formula; space group; case; theory; remark; result
amorphous In-Zn-O with In:Zn = 5:1; -; "In atom (bonded to 5 O; to 6 O without the defect; 2.10 Å from the defect) at an O vacancy (charge 0; the missing O was bonded to 3 In; nearest metals In at 1.6 Å, In at 1.9 Å, In at 2.1 Å, In at 3.6 Å and In at 3.6 Å)"; r2SCAN; "not checked against measurements; a learned potential made the glass; with the core hole its sign may differ"; "initial-state In 1s binding-energy shift (relative to its element's mean in the defect-free film) 0.20 eV; initial-state In 1s binding-energy shift (relative to the same atom without the defect) 0.57 eV"
BN; F-43m; Ni_B defect, net spin 2 μB at charge -1 and 1 μB at charge -2; DD-r2SCAN; -; "transition level above valence band (-1/-2) 5.76 eV; transition level below conduction band (-1/-2) 0.92 eV"
CaTiO3-based perovskite alloy with 1 La on the Ca sublattice and 1 Sc on the Ti sublattice per 8 formula units; -; one quasi-random cell, stress-free, space group P1, pseudocubic axes a ≤ b ≤ c; r2SCAN+rVV10; "not checked against measurements; the perovskite cell's tilts and polarity may come from its cation order; functionals disagree on how polar it is; includes local shifts around the defects"; "mean polar displacement of Ti along a 0.004 Å; mean polar displacement of Ti along b 0.045 Å; mean polar displacement of Ti along c 0.014 Å"
reaction Zr(CH3C(CH2)CH3)CpCl2* → ZrCpCl2* + CH3C(CH2)CH3* on Al-terminated D023-ZrAl3(110); -; -; harmonic transition-state theory on r2SCAN+rVV10//rev-vdW-DF2; "the same calculation in rev-vdW-DF2 missed its lab check on barriers; a bond is so stretched that an adsorbate may be little more than its pieces"; "log10 of the forward rate constant in s⁻¹ (200 °C) 9.0; log10 of the forward rate constant in s⁻¹ (300 °C) 9.7; log10 of the forward rate constant in s⁻¹ (400 °C) 10.2"
AlN(0001) with every top Al capped, three quarters by NH2 and one quarter by NH3; -; one impact of a neutral 25 eV Ar atom, incident along the normal, aimed at a point 0.1 Å from the highest Al atom, on a line that passes 0.75 Å from H 0.6 Å above the top and 0.90 Å from H 0.5 Å above the top, slab at 0 K, depths below the host's highest atom, negative above it; r2SCAN molecular dynamics; "the total energy wasn't well conserved; one trajectory, not a mean"; "kinetic energy of the slab (at 96.9 fs) 9.64 eV; kinetic energy of the slab (at 127.6 fs) 9.49 eV; kinetic energy of the slab (at 150.6 fs) 8.95 eV; kinetic energy of the slab (at 187.1 fs) 9.39 eV; kinetic energy of the slab (at 203.1 fs) 7.86 eV; kinetic energy of the slab (at 243.5 fs) 8.25 eV"
six-coordinate site of α-AlF3(01-12); -; ligand transfer F* + Al(C2H5)3 → C2H5* + AlF(C2H5)2, which hands C2H5 to a top Al atom (originally bonded to 6 F), 1.92 nm² cell; HSE06-D3(BJ)//r2SCAN+rVV10; "not checked against measurements; the product has a lower form"; "reaction energy (from the separated reactants to the separated products) 0.97 eV; desorption energy of the gaseous product 2.22 eV"
pristine tungsten (110) surface; -; one impact of a neutral 25 eV Ne atom, incident along the normal, on a line that passes 0.87 Å from W at the top and 0.84 Å from W 2.1 Å below the top, slab at 0 K, at the moment of the greatest force on the projectile; PBEsol on r2SCAN geometries; "not checked against measurements; one trajectory, not a mean"; potential energy (relative to the slab at rest and the projectile far away) 16.89 eV
zb-AlN:Sr,Ge with Sr on 25% and Ge on 25% of cation sites; -; stress-free, one quasi-random Al24Sr12Ge12N48 cell; LDA; not checked against measurements; energy relative to the wurtzite phase 115.0 meV per formula unit
AlRh; Pm-3m; iridium impurity atoms dissolved, rich limits set by the pure elements or spontaneous vacancies, ignoring other compounds; r2SCAN; "this method missed its lab check; this route is in doubt"; "equilibrium activation energy of diffusion by Al vacancies, from its most stable site (Rh-rich) 3.33 eV; equilibrium activation energy of diffusion by Al vacancies, from its most stable site (Al-rich) 8.68 eV"
4H-SiC; P63mc; Mg on Si's site next to interstitial C, 4H polytype, charge -1, spin 1/2, on the quasi-cubic site of Si, about Cs symmetry, nucleus: Si with 4 C at 1.82 to 1.91 Å, 3.28 Å from the atom with the most spin, mean of 2 alike; HSE06; "rough, as it's sensitive to the k-mesh; the isotropic part lacks core polarization"; "principal ²⁹Si hyperfine value (smallest in size) -11.0 MHz; principal ²⁹Si hyperfine value (middle in size) -11.2 MHz; principal ²⁹Si hyperfine value (largest in size) -11.5 MHz"
amorphous In-Ga-Zn-O (In:Ga:Zn = 3:2:1); -; "O atom (of a hydroxyl; neighbours Zn at 2.03 Å (which has 3 O), In at 2.23 Å (6 O); H at 0.985 Å; 0.98 Å from the defect) at interstitial H (charge +1; as a hydroxyl; nearest metals Zn at 2.4 Å, In at 2.6 Å, Zn at 2.8 Å, Ga at 3.2 Å and Ga at 3.4 Å), 1 eV broadening, energy scale calibrated to ZnO's measured peak"; LAK with a full core hole on r2SCAN geometries; "such values missed their lab check; a learned potential made the glass"; "onset of the O K-edge absorption (where the cross-section reaches 0.25 Mb) 533.00 eV; centroid of the O K-edge absorption (over 528 to 548 eV) 539.08 eV; peak energy of the O K-edge absorption (1st of 3 peaks) 534.7 eV; peak energy of the O K-edge absorption (2nd of 3 peaks) 538.7 eV; peak energy of the O K-edge absorption (3rd of 3 peaks) 545.4 eV"
the reaction Ni(Me-amd)2(g) + BH3(g) → Ni(s) + BH2N(C(CH3)(NCH3))(CH3)(g) + HMe-amd(g); -; HMe-amd: N,N'-dimethylacetamidine, Me-amd: N,N'-dimethylacetamidinate; ωB97M(2) with measured sublimation enthalpies; the same calculation in ωB97M-V missed its lab check; reaction enthalpy at 298 K -1.89 eV